First-principles data

YPt2Ag (space group I4/mmm) / DFT (r2SCAN) / computed band gap: 0.0 eV
Rb2GaTiCl6 (space group C2/m) / r2SCAN+U+rVV10 / computed band gap: 1.8 eV